Simulation summary

HSE06 hybrid DFT predicts that an O vacancy with added NH near the interface of amorphous SiO2 on amorphous InGaZnO4 (model 2) (0.4 Å into the amorphous SiO2 from interface 1) (remark: one site in one model; includes a wider rearrangement of the stack; not checked against measurements) has a passivation reaction energy (negative if exothermic) exchanging atoms with N2 molecules and H2 molecules (Fermi level at mid-gap of amorphous InGaZnO4) of -0.92 eV and a passivation reaction energy (negative if exothermic) from NH3, releasing H2 (Fermi level at mid-gap of amorphous InGaZnO4) of 0.19 eV.